a-SiO2 with an OH site density of 4.1 sites/nm², reaction O-H* + Mo(MeCp)(CO)2(NO) → O-Mo(CO)2(NO)* + MeCpH (Mo(MeCp)(CO)2(NO) = dicarbonyl(methylcyclopentadienyl)(nitrosyl)molybdenum), lateral cell area 1.45 nm², under 10 Pa of gas
functional: transition-state theory on ωB97M-V//r2SCAN+rVV10
remark: r2SCAN+rVV10 missed its lab check on sticking probabilities; one patch of a glass that a learned potential made; the slab has a lower form
Arrhenius activation energy of the reaction from the adsorbed state (250 °C): 2.06 eV
log10 of the rate constant of the reaction from the adsorbed state in s⁻¹ (250 °C): -5.6
log10 of the reverse rate constant in s⁻¹ (250 °C): 2.5
log10 of the reaction probability per collision (250 °C): -12.9